First-principles data

* VW3 (Cmmm), (010) surface, 4.4 Å film: DFT (LDA) (remark: doubtful: it includes the strain energy of another functional's geometry) surface energy per unit area 3.67 J/m^2
* HfTi2N3 (No. 139), (110) face, thickness t = 4.3 Å: WC (remark: doubtful: it includes the strain energy of another functional's geometry) surface energy per unit area 1.68 J/m^2
* IrO2 (P42/mnm), (100) surface, 4.5 Å film: SevenNet-0 (machine-learned potential) surface energy per unit area 1.04 J/m^2
* Si2CGe (No. 156), (11-20) face, thickness t = 6.8 Å: WC surface energy per unit area 0.52 J/m^2
* FeNiB2 (No. 31), (010) face, thickness t = 5.2 Å: DFT-r2SCAN (remark: doubtful) surface energy per unit area 2.61 J/m^2
* KCaCO3F (No. 187), (11-20) face, thickness t = 12.9 Å: DFT (LDA) (remark: doubtful: it includes the strain energy of another functional's geometry) surface energy per unit area 0.56 J/m^2
* wurtzite aluminum phosphide, (10-10) face, thickness t = 13.4 Å: MS2 (remark: doubtful: it includes the strain energy of another functional's geometry) surface energy per unit area 0.94 J/m^2
* ordered ZnSe0.4Te0.6 (No. 160), (11-20) face, thickness t = 8.4 Å: DFT-PBEsol surface energy per unit area 0.31 J/m^2
* RhCo (P-6m2), (11-20) surface, 5.2 Å film: DFT-PBEsol surface energy per unit area 2.76 J/m^2
* PdNiSi2 (No. 26), (110) face, thickness t = 8.8 Å: DFT-PBEsol surface energy per unit area 1.57 J/m^2
* 3R-AgRhO2, (11-20) face, thickness t = 7.8 Å: MACE-MPA-0 (machine-learned potential) surface energy per unit area 1.09 J/m^2
* NbVN2 (P3m1), (11-20) surface, 4.6 Å film: DFT-PBEsol surface energy per unit area 1.55 J/m^2